Pt₈NiAu (P4/m, No. 83) by DFT-LDA (remark: doubtful: it includes the strain energy of another functional's geometry) => energy of mixing from Pt4Au and Pt4Ni in the I4/m structure 4.410 meV/atom